With rev-vdW-DF2, we obtain for WO2Cl2 on clean Cu(111) (non-dissociative adsorption, θ = 1.14 nm⁻²) (remark: at best metastable, as a reacted form is lower in r2SCAN+rVV10) a shortest interfacial O-Cu bond, adsorbate O to substrate Cu of 2.11 Å.
With r²SCAN+rVV10, we obtain for O2/Cu2O(111), clean surface (non-dissociative adsorption, θ = 0.81 nm⁻²) a shortest interfacial O-Cu bond, adsorbate O to substrate Cu of 1.89 Å and a largest change in O–O bond distance upon adsorption of 0.133 Å.